Simulation summary

crystal; method; remark; result
one H atom on free-standing graphene with a Stone-Wales defect; r2SCAN+rVV10; "not checked against measurements; roughly relaxed, and needn't be a minimum or a saddle"; energy relative to the free atom (held at the neck of the widest channel) 1.36 eV
one Se atom on free-standing graphene with a four-atom hole (one C and its three neighbours); rev-vdW-DF2 on r2SCAN+rVV10 geometries; "r2SCAN+rVV10 missed the one such barrier measured; bonds of the sheet break open; partly strain, at r2SCAN+rVV10's lattice constant"; energy relative to the free atom (at the transition state for passing through) -3.00 eV